Simulation summary

[r2SCAN+U, for its lowest face] CrF2 [P21/c]: γs = 0.22 J/m^2, ionization potential of the surface = 5.12 eV
[r2SCAN+rVV10, for its lowest face] NaInTe₂ [I-42d, tetragonal]: γs = 0.35 J/m^2